Computed values

Zr<sub>4</sub>CAs<sub>2</sub>N [#164] | r²SCAN | interband contribution to ε<sub>2</sub> at 0.5 eV 37 | interband contribution to ε<sub>2</sub> at 0.75 eV 20 | interband contribution to ε<sub>2</sub> at 1 eV 23 | interband contribution to ε<sub>2</sub> at 1.25 eV 23 | interband contribution to ε<sub>2</sub> at 1.5 eV 22 | interband contribution to ε<sub>2</sub> at 2 eV 16
Ga<sub>7</sub>Sc [#225] | r²SCAN | interband contribution to ε<sub>2</sub> at 0.5 eV 187 | interband contribution to ε<sub>2</sub> at 0.75 eV 126 | interband contribution to ε<sub>2</sub> at 1 eV 73 | interband contribution to ε<sub>2</sub> at 1.25 eV 53 | interband contribution to ε<sub>2</sub> at 1.5 eV 42 | interband contribution to ε<sub>2</sub> at 2 eV 24
ZrYTe<sub>3</sub> [#12] | r2SCAN+rVV10 | interband contribution to ε<sub>2</sub> at 0.5 eV 13 | interband contribution to ε<sub>2</sub> at 0.75 eV 4.0 | interband contribution to ε<sub>2</sub> at 1 eV 5.1 | interband contribution to ε<sub>2</sub> at 1.25 eV 3.5 | interband contribution to ε<sub>2</sub> at 1.5 eV 4.9 | interband contribution to ε<sub>2</sub> at 2 eV 10
Sc3RhZn3Ge2 [P-62m] | r²SCAN | interband contribution to ε<sub>2</sub> at 3 eV 17 | interband contribution to ε<sub>2</sub> at 5 eV 9.1
PtNi<sub>3</sub>Se<sub>8</sub> [#166] | r2SCAN+rVV10 | interband contribution to ε<sub>2</sub> at 0.5 eV 8.8 | interband contribution to ε<sub>2</sub> at 0.75 eV 13 | interband contribution to ε<sub>2</sub> at 1 eV 25 | interband contribution to ε<sub>2</sub> at 1.25 eV 23 | interband contribution to ε<sub>2</sub> at 1.5 eV 20 | interband contribution to ε<sub>2</sub> at 2 eV 21
AlAuBa [#129] | r²SCAN | interband contribution to ε<sub>2</sub> at 0.5 eV 29 | interband contribution to ε<sub>2</sub> at 0.75 eV 22 | interband contribution to ε<sub>2</sub> at 1 eV 22 | interband contribution to ε<sub>2</sub> at 1.25 eV 22 | interband contribution to ε<sub>2</sub> at 1.5 eV 17 | interband contribution to ε<sub>2</sub> at 2 eV 19
Cu<sub>2</sub>Ni<sub>4</sub>Si<sub>7</sub> [#12] | r²SCAN | interband contribution to ε<sub>2</sub> at 0.5 eV 41 | interband contribution to ε<sub>2</sub> at 0.75 eV 32 | interband contribution to ε<sub>2</sub> at 1 eV 39 | interband contribution to ε<sub>2</sub> at 1.25 eV 32 | interband contribution to ε<sub>2</sub> at 1.5 eV 20 | interband contribution to ε<sub>2</sub> at 2 eV 16
Al<sub>3</sub>Cu<sub>2</sub>NiTiSc<sub>2</sub> [#38] | r²SCAN | interband contribution to ε<sub>2</sub> at 3 eV 14 | interband contribution to ε<sub>2</sub> at 5 eV 8.9
GaAu<sub>2</sub>Sr<sub>2</sub> [#12] | r²SCAN | interband contribution to ε<sub>2</sub> at 0.5 eV 75 | interband contribution to ε<sub>2</sub> at 0.75 eV 42 | interband contribution to ε<sub>2</sub> at 1 eV 29 | interband contribution to ε<sub>2</sub> at 1.25 eV 19 | interband contribution to ε<sub>2</sub> at 1.5 eV 16 | interband contribution to ε<sub>2</sub> at 2 eV 13
La<sub>3</sub>Co<sub>2</sub>C<sub>2</sub>N<sub>3</sub> [#139] | r²SCAN | interband contribution to ε<sub>2</sub> at 3 eV 9.7 | interband contribution to ε<sub>2</sub> at 5 eV 5.9
ZrPoS [#156] | r2SCAN+rVV10 | interband contribution to ε<sub>2</sub> at 0.5 eV 2.7 | interband contribution to ε<sub>2</sub> at 0.75 eV 13 | interband contribution to ε<sub>2</sub> at 1 eV 16 | interband contribution to ε<sub>2</sub> at 1.25 eV 31 | interband contribution to ε<sub>2</sub> at 1.5 eV 16 | interband contribution to ε<sub>2</sub> at 2 eV 6.5
Zr<sub>3</sub>Sc<sub>2</sub> [#166] | r²SCAN | interband contribution to ε<sub>2</sub> at 3 eV 14 | interband contribution to ε<sub>2</sub> at 5 eV 5.6